DFT results

Compound, Space group, System, Theory, Surface energy σ [J/m^2]
AuAg₃(112̄0) slab, "R3̄m, no. 166", d_slab = 7.2 Å, MACE-MPA-0 (machine-learned potential), 0.85
antifluorite Na₂S(111) slab, -, d_slab = 11.3 Å, r2SCAN, 0.30
GaAlAsSb(112̄0) slab, "R3m, no. 160", d_slab = 6.3 Å, SevenNet-0 (machine-learned potential), 0.43
paratellurite (TeO₂), -, "(001) surface, d_slab = 5.6 Å", PBE+D3(BJ), 1.04